{"compound": "Zr3Sc", "space_group": "No. 194", "method": "r²SCAN", "middle principal plasma frequency normalised by the highest": 0.94, "solar absorptance of a flat surface [%]": 39, "light transmittance τv of a layer of thickness 10 nm under daylight illumination [%]": 17, "plasmonic quality factor −ε1/ε2 at 633 nm": 0.00, "spectral reflectance at 633 nm [%]": 58, "reflectance contrast between polarisations at 633 nm [points]": 7}
{"compound": "LaIr3", "space_group": "R-3m", "method": "r²SCAN", "middle principal plasma frequency normalised by the highest": 0.96, "solar absorptance of a flat surface [%]": 36, "light transmittance τv of a layer of thickness 10 nm under daylight illumination [%]": 15, "plasmonic quality factor −ε1/ε2 at 633 nm": 0.21, "spectral reflectance at 633 nm [%]": 66, "reflectance contrast between polarisations at 633 nm [points]": 5}
{"compound": "Sn4Zr8CN3", "space_group": "No. 164", "method": "r²SCAN", "middle principal plasma frequency normalised by the highest": 1, "solar absorptance of a flat surface [%]": 41, "light transmittance τv of a layer of thickness 200 nm under daylight illumination [%]": 0.00, "plasmonic quality factor −ε1/ε2 at 555 nm": 0.00, "spectral reflectance at 555 nm [%]": 51, "reflectance contrast between polarisations at 555 nm [points]": 0}
{"compound": "In3Te2Se2", "space_group": "No. 12", "method": "r2SCAN+rVV10", "middle principal plasma frequency normalised by the highest": 0.97, "solar absorptance of a flat surface [%]": 61, "light transmittance τv of a layer of thickness 10 nm under daylight illumination [%]": 47, "plasmonic quality factor −ε1/ε2 at 633 nm": 0.00, "spectral reflectance at 633 nm [%]": 33, "reflectance contrast between polarisations at 633 nm [points]": 5}
{"compound": "antiperovskite SnLa3N", "method": "r²SCAN", "middle principal plasma frequency normalised by the highest": 1, "solar absorptance of a flat surface [%]": 51, "light transmittance τv of a layer of thickness 200 nm under daylight illumination [%]": 0.00, "plasmonic quality factor −ε1/ε2 at 555 nm": 0.00, "spectral reflectance at 555 nm [%]": 44, "reflectance contrast between polarisations at 555 nm [points]": 0}
{"compound": "Cu15Ca2Li2", "space_group": "No. 166", "method": "r²SCAN", "middle principal plasma frequency normalised by the highest": 0.84, "solar absorptance of a flat surface [%]": 25, "light transmittance τv of a layer of thickness 200 nm under daylight illumination [%]": 0.00, "plasmonic quality factor −ε1/ε2 at 555 nm": 0.83, "spectral reflectance at 555 nm [%]": 63, "reflectance contrast between polarisations at 555 nm [points]": 5}
{"compound": "ordered Hf0.5Zr2.5N2", "space_group": "No. 12", "method": "r²SCAN", "middle principal plasma frequency normalised by the highest": 0.76, "solar absorptance of a flat surface [%]": 44, "light transmittance τv of a layer of thickness 10 nm under daylight illumination [%]": 25, "plasmonic quality factor −ε1/ε2 at 633 nm": 0.00, "spectral reflectance at 633 nm [%]": 54, "reflectance contrast between polarisations at 633 nm [points]": 3}
{"compound": "Sc4SbTe4", "space_group": "No. 12", "method": "r2SCAN+rVV10", "middle principal plasma frequency normalised by the highest": 0.95, "solar absorptance of a flat surface [%]": 64, "light transmittance τv of a layer of thickness 10 nm under daylight illumination [%]": 38, "plasmonic quality factor −ε1/ε2 at 633 nm": 0.00, "spectral reflectance at 633 nm [%]": 37, "reflectance contrast between polarisations at 633 nm [points]": 4}
{"compound": "AlHf4C2", "space_group": "No. 63", "method": "r²SCAN", "middle principal plasma frequency normalised by the highest": 0.61, "solar absorptance of a flat surface [%]": 51, "light transmittance τv of a layer of thickness 10 nm under daylight illumination [%]": 33, "plasmonic quality factor −ε1/ε2 at 633 nm": 0.00, "spectral reflectance at 633 nm [%]": 44, "reflectance contrast between polarisations at 633 nm [points]": 3}
{"compound": "Ga2La", "space_group": "No. 191", "method": "r²SCAN", "middle principal plasma frequency normalised by the highest": 1, "solar absorptance of a flat surface [%]": 51, "light transmittance τv of a layer of thickness 200 nm under daylight illumination [%]": 0.00, "plasmonic quality factor −ε1/ε2 at 555 nm": 0.00, "spectral reflectance at 555 nm [%]": 43, "reflectance contrast between polarisations at 555 nm [points]": 7}
{"compound": "BiPdCa", "space_group": "No. 62", "method": "r2SCAN+rVV10", "middle principal plasma frequency normalised by the highest": 0.79, "solar absorptance of a flat surface [%]": 54, "light transmittance τv of a layer of thickness 10 nm under daylight illumination [%]": 37, "plasmonic quality factor −ε1/ε2 at 633 nm": 0.00, "spectral reflectance at 633 nm [%]": 34, "reflectance contrast between polarisations at 633 nm [points]": 10}
{"compound": "NiMo9Si6", "space_group": "No. 121", "method": "r2SCAN+rVV10", "middle principal plasma frequency normalised by the highest": 0.77, "solar absorptance of a flat surface [%]": 38, "light transmittance τv of a layer of thickness 10 nm under daylight illumination [%]": 19, "plasmonic quality factor −ε1/ε2 at 633 nm": 0.11, "spectral reflectance at 633 nm [%]": 60, "reflectance contrast between polarisations at 633 nm [points]": 2}